Calculated properties

A nanosheet of ZrSnSe₂Te₂ was studied in HSE06 (remark: doubtful: this k-mesh is coarse for a metal), where its work function equals 5.3 eV. A nanosheet of Zr₂VSe₆ was studied in BLYP, where its work function equals 5.3 eV. A nanosheet of hafnium ditelluride was studied in PBEsol, where its work function equals 4.7 eV. A nanosheet of titanium(IV) sulfide was studied in LDA, where its work function equals 5.9 eV. Within PBE, a nanosheet of Ti₂ZrSe₆ is found to have a work function of 5.3 eV. A nanosheet of copper(II) oxide was studied in HSE06 (remark: doubtful: this k-mesh is coarse for a metal), where its work function equals 4.9 eV. A nanosheet of HfZrTiSe₆ (-2.4% biaxial strain in its plane) was studied in PBEsol, where its work function equals 5.3 eV. A nanosheet of ordered W₀.₅Mo₀.₅Te₂ was studied in PBEsol, where its work function equals 4.5 eV. A nanosheet of vanadium(III) chloride (on the lattice of CrCl3) was studied in PBE, where its work function equals 5.8 eV. Within PBE+D3(BJ), a nanosheet of SnCuO₂ (+1.2% uniaxial strain in its plane, at right angles to a shortest lattice vector) (remark: doubtful) is found to have a work function of 5.1 eV. Within rSCAN, a nanosheet of ZrSnSSe₃ (+1.2% uniaxial strain along a shortest lattice vector) is found to have a work function of 6.3 eV. A nanosheet of ordered TiTe₁.₅S₀.₅ (-3% biaxial strain in its plane) was studied in WC (remark: doubtful), where its work function equals 4.9 eV.